First-principles data

Task: estimate the rVV10 result for SnFBr in C2/m, No. 12 (external pressure of 2 GPa) (remark: without LO-TO splitting).
Answer: maximum zone-center phonon frequency (no LO-TO splitting) 258 cm^-1

Q: What does GGA-PBEsol give for WMoCuAl₉ in P312, No. 149?
A: The cell volume per atom is 14.9 Å^3/atom.

Q: What does GGA-PBEsol give for SrPdO₃ in C2/m, No. 12?
A: The static k value is 17.2.

Q: What does EV93 give for V5Al in P4/mmm?
A: The DOS near EF (about ±0.2 eV) is 1.017 states/eV per atom.